Ba1 Bi2 F12 (P-1, no. 2), oxygen substituting for fluorine (O_F) (site 4 of 6), substituted fraction x = 1/24 by rVV10 => substitution energy 3.14 eV
F4 Fe1 Mg1 (C2/c, no. 15), oxygen substituting for fluorine (O_F) (next to 1 Fe and 2 Mg), substituted fraction x = 1/16 by r2SCAN+rVV10 (remark: doubtful: it includes the strain energy of another functional's geometry) => substitution energy 1.46 eV
L12 TaCo3 (Pm-3m, no. 221), antimony substituting for tantalum (Sb_Ta), substituted fraction x = 1/8 by r2SCAN+SOC => substitution energy 1.61 eV
Ni6 Sb1 Te2 (I4mm, no. 107), selenium substituting for tellurium (Se_Te) (8-fold site), substituted fraction x = 1/8 by PET-MAD-S 1.6 (machine-learned potential) => substitution energy -0.05 eV
Al6 As3 P2 Sb1 (Pm, no. 6), sulfur substituting for phosphorus (S_P) (site 2 of 2), substituted fraction x = 1/8 by optB86b-vdW (remark: doubtful: it includes the strain energy of another functional's geometry) => substitution energy 0.24 eV
As3 Ga5 Se3 (Pmm2, no. 25), tellurium substituting for arsenic (Te_As) (site 1 of 2), substituted fraction x = 1/12 by r²SCAN (remark: doubtful) => substitution energy 1.45 eV
rhombohedral KNbO3 (R3m, no. 160), silver substituting for niobium (Ag_Nb), substituted fraction x = 1/7 by r²SCAN => substitution energy 13.24 eV
orthorhombic RuAl2 (Fddd), Bi-for-Al substitution, substituted fraction x = 1/16 by r2SCAN+SOC => substitution energy 4.52 eV
delafossite YCuO2 (R-3m), P substituting for O, 1 in 26 by LDA (remark: doubtful: it includes the strain energy of another functional's geometry) => substitution energy 6.34 eV
Mg7 Y1 Zn5 (C2, no. 5), gallium substituting for zinc (Ga_Zn) (12-fold site), substituted fraction x = 1/10 by SOGGA (remark: doubtful) => substitution energy -0.21 eV
Ga3 La2 Ni1 Pt4 (C222, no. 21), lead substituting for gallium (Pb_Ga) (5-fold site), substituted fraction x = 1/9 by r2SCAN+SOC (remark: doubtful: it includes the strain energy of another functional's geometry) => substitution energy 1.47 eV
As1 In6 P2 Sb3 (Pm, no. 6), bismuth substituting for antimony (Bi_Sb) (site 3 of 3), substituted fraction x = 1/6 by r²SCAN => substitution energy 0.45 eV
orthorhombic Cu2ZnSiSe4, gold substituting for copper (Au_Cu), substituted fraction x = 1/8 by GGA-PBEsol => substitution energy 0.75 eV
TlSe-type In0.5Ga0.5Te (I4/mcm, no. 140), niobium substituting for gallium (Nb_Ga), substituted fraction x = 1/8 by HSE06 => substitution energy 1.13 eV
Sc4NS (C2/m), B substituting for N, 1 in 6 by PET-OMat-S (machine-learned potential) => substitution energy 3.03 eV
Ag3 In4 Sn1 (P3m1, no. 156), antimony substituting for tin (Sb_Sn), substituted fraction x = 1/4 by PET-OMat-S (machine-learned potential) (remark: doubtful: it relaxed to a cell whose proportions differ from the given one's by over 8%) => substitution energy 0.14 eV
C3 N4 Ti8 (C2/m, no. 12), boron substituting for carbon (B_C) (site 2 of 2), substituted fraction x = 1/6 by MS0 (remark: doubtful: it includes the strain energy of another functional's geometry) => substitution energy 0.86 eV
chalcopyrite CuInSe2 (I-42d, no. 122), tungsten substituting for indium (W_In), substituted fraction x = 1/10 by r²SCAN => substitution energy 3.26 eV
IrAg2CuAl4 (P3m1), Ni substituting for Ir, 1 in 4 by r²SCAN => substitution energy 0.87 eV
Sr2MnGe2OS6 (P-421m), Cl substituting for O, 1 in 4 by GGA-PBEsol (remark: not the ground state) => substitution energy 3.14 eV
C1 Hf1 S1 Zr1 (P-6m2, no. 187), germanium substituting for carbon (Ge_C), substituted fraction x = 1/8 by SOGGA (remark: doubtful: it includes the strain energy of another functional's geometry) => substitution energy 2.64 eV
USi3 (Pm-3m), Lu substituting for U, 1 in 8 by HSE06 => substitution energy 0.64 eV
Ba4 O10 Ru3 (Cmce, no. 64), iron substituting for ruthenium (Fe_Ru) (site 1 of 2), substituted fraction x = 1/6 by r²SCAN => substitution energy -0.98 eV
BaAu2P4 (Fddd), Sb substituting for P, 1 in 16 by HSE06 (remark: doubtful: it includes the strain energy of another functional's geometry) => substitution energy 0.49 eV